| crystal | space group | case | functional | calculated energy gap [eV] |
|---|---|---|---|---|
| CuSn2 (100) surface | Pnma, no. 62 | 8.0 Å slab | hybrid DFT (HSE06) | 0.00 |
| In5Sn | R32 | (10-10) surface, 6.6 Å film | DFT (r2SCAN) | 0.00 |
| Mg8LaSb6 | R-3 | - | DFT-PBEsol | 0.00 |
| La5SnTe4 | I4/m | (100) surface, 10.2 Å film | mBEEF | 0.00 |
| arsenopyrite-type FeAsTe (010) surface | - | 6.0 Å slab | HSEsol | 1.14 |
| ZrPtPd2 | Cmcm | (001) surface, 4.6 Å film | hybrid DFT (HSE06) | 0.00 |
| Sr2CaBN3 (110) surface | P4/mmm, no. 123 | 10.4 Å slab | hybrid DFT (HSE06) | 1.68 |
| Pb4CdSeSTe3 | Cm, no. 8 | - | revTPSS | 0.56 |
| ordered Sn0.5Ge0.5S0.5Se1.5 | P2_1/m, no. 11 | two-dimensional crystal, 2-layer slab | DFT (LDA) | 0.18 |
| ZrSnS2Se2 | C2/m | - | v2-sregTM | 0.00 |
| Sc3SiSe | - | thin film exposing the (100) face, roughly 15 angstroms thick, using the ordered phase's crystallographic axes, outermost scandium atoms replaced by iron | hybrid DFT (HSE06) | 0.00 |
| Y2RhPd (110) surface | Fm-3m, no. 225 | 4.8 Å slab | DFT-PBEsol | 0.00 |
| Ba2Mg2Ga (001) surface | C2/c, no. 15 | 11.2 Å slab | HISS | 0.00 |
| Pt4Pd3 | Immm | (100) surface, 4.1 Å film | DFT (LDA) | 0.00 |
| La2Sc2Bi2P (100) surface | I4/mmm, no. 139 | 12.1 Å slab | hybrid DFT (HSE06) | 0.00 |
| AuBi2As | - | thin film exposing the (11-20) face, roughly 10 angstroms thick, using the ordered phase's crystallographic axes, outermost gold atoms replaced by copper | hybrid DFT (HSE06) | 0.00 |